r²SCAN run on τ-Ni₂₁B₆Sb₂ finished: reflectance at 450 nm = 47 %, reflectance at 550 nm = 51 %, reflectance at 633 nm = 57 %, reflectance at 650 nm = 58 %
r²SCAN run on Ce2CmO6 (P-3m1) finished: reflectance at 450 nm = 31 %, reflectance at 550 nm = 27 %, reflectance at 633 nm = 26 %, reflectance at 650 nm = 26 %
r²SCAN run on Pd₈In₂P (Immm) finished: reflectance at 450 nm = 51 %, reflectance at 550 nm = 58 %, reflectance at 633 nm = 62 %, reflectance at 650 nm = 62 %
r²SCAN run on Mg2IrCu (Fm-3m) finished: reflectance at 450 nm = 55 %, reflectance at 550 nm = 65 %, reflectance at 633 nm = 69 %, reflectance at 650 nm = 69 %